DD-PBE0 on HSE06 geometries predicts that a substitutional Pt impurity (Pt_Ge) in germanium (at the measured lattice, charge -1, spin 1/2, about Cs symmetry, nucleus: Pt with 4 Ge at 2.37 to 2.39 Å, part of the defect and with the most spin) (remark: transition-metal guests' couplings missed their lab check; sensitive to the k-mesh; much of the isotropic part may be the PAW potential's error; rough, as it's sensitive to the k-mesh; the orbital term is left out, and may be large) has an isotropic hfcc for ¹⁹⁵Pt of -143 MHz.